## TaV₂ (No. 194), neutral tantalum vacancy defect, 36-atom cell
PBEsol results
density of states N(E) averaged over approximately E_F ± 0.4 eV: 1.113 states/eV per atom

## Hf₅Se₉Te (No. 156), bromine at the selenium position (site 1 of 9), 1 in 27
r2SCAN results
density of states N(E) averaged over approximately E_F ± 0.4 eV: 0.213 states/eV per atom

## Ti₈N₃O (No. 12), neutral nitrogen self-interstitial, 36-atom cell
HSE06 results
density of states N(E) averaged over approximately E_F ± 0.4 eV: 0.373 states/eV per atom

## Ag₁₂Zn₃Ga (No. 123), neutral zinc on the silver site (site 3 of 5), 32-atom cell
PBEsol results
density of states N(E) averaged over approximately E_F ± 0.4 eV: 0.292 states/eV per atom